PET-MAD-S 1.6 (machine-learned potential) predicts that KNaGe2H6 (space group Pm) (remark: doubtful: it relaxed to a cell whose proportions differ from the given one's by over 8%) has a G_VRH of 4.40 GPa, an E_VRH of 11.06 GPa, a maximum zone-centre vibrational frequency of the computational cell of 1852 1/cm, an enthalpy of mixing ΔH_mix from the P21/m end members KGeH3 and NaGeH3 of 16.03 meV/atom, an isotropic Poisson ratio (VRH) of 0.256 and a polycrystalline longitudinal elastic wave velocity v_l of 2.508 km s⁻¹.
r²SCAN predicts that orthorhombic Rh2Zr3Cd (space group Fmmm, #69) (with the lattice vectors of Rh2CdIn3) has a softest optical mode frequency at q = 0 (negative if unstable) of -86.45 1/cm.
HSE06+D3(BJ) predicts that rhombohedral aluminium monotelluride (space group R-3m, #166) has a computed bandgap of 1.61 eV.
PET-OMat-S+D3(BJ) (machine-learned potential) predicts that Ag2GaAlS4 (space group I-4) has a bulk modulus B of 70 GPa.
r²SCAN predicts that tetragonal Zn2GaPN4 (space group I-4, #82) ((001) biaxial strain, ε = +2%) has an atomic volume of 10.8 Å^3/atom.
r²SCAN gives triclinic ordered Ag2Te0.75Se0.25 (space group P1, #1) a crystallographic density D_x of 8.122 g/cm^3, a mean NN distance of 2.751 Å, a lattice parameter a of 4.535 Å, a unit cell dimension b of 7.390 Å, a unit-cell parameter c of 8.082 Å and a mean interatomic distance between tellurium and its 6 nearest neighbouring atoms of 2.864 Å.
GGA-PBEsol predicts that chalcopyrite CuGaS2 (space group I-42d) (+0.75% biaxial strain in the (001) plane) has a computed bandgap of 0.77 eV. As measured, unstrained CuGaS2 (chalcopyrite, I-42d) has a band gap of 2.43 eV (300 K).
r2SCAN+rVV10 predicts that rhombohedral TiZrVSe6 (space group R3, #146) has a magnetization M of 0.13 μB per atom.
r²SCAN predicts that monoclinic HgTl2PbCl4 (space group C2/m, #12) ((100) biaxial strain, ε = -3%) (remark: without LO-TO splitting) has a top zone-centre optical mode of 202 1/cm.
LDA predicts that tetragonal InAlPAs (space group P-4m2, #115) has an atomic volume of 23.5 Å^3/atom.
SCAN+rVV10 gives rhombohedral Sc2AsTe (space group R3m, #160) a near-Fermi-level density of states (DOS, window half-width ≈ 0.2 eV) of 0.537 states/eV per atom and an average Fermi velocity of 3.451 10⁵ m/s.
r²SCAN gives tetragonal ordered AlAs0.25Sb0.75 (space group P-4m2, #115) a bulk modulus B of 60 GPa.